{"compound": "(11-20)-oriented Ni4RhIn surface", "space_group": "P3m1", "method": "r2SCAN", "remark": "perhaps lowered by a distortion", "specific surface energy [J m-2]": 1.57}
{"compound": "LuScAl2O6", "space_group": "Pmc21", "system": "(210) surface", "method": "r2SCAN", "specific surface energy [J m-2]": 1.88}
{"compound": "(0001)-oriented Ni9Sn surface", "space_group": "P-3m1", "method": "r2SCAN", "specific surface energy [J m-2]": 1.10}
{"compound": "(112)-oriented Mn2TiSi surface", "space_group": "P4/mmm", "method": "r2SCAN", "specific surface energy [J m-2]": 1.84}